Computed values

At the r2SCAN level, Er(ClO$_{4}$)$_{3}$·H$_{2}$O (P$\bar{1}$) (remark: 4f levels left out) shows an energy above hull of 96 meV/atom and a density of 3.40 g/cm³.